GdNiIn in #189 / DFT-r2SCAN / 5d-projected electron count per Gd site in the occupied bands: 2.2 / occupied Gd 5d band center relative to the Fermi level: -2.16 eV / 4f-projected electron count per Gd site in the occupied bands: 7.0 / occupied Gd 4f band center relative to the Fermi level: -5.16 eV / 3d-projected electron count per Ni site in the occupied bands: 8.9 / occupied Ni 3d band center relative to the Fermi level: -1.66 eV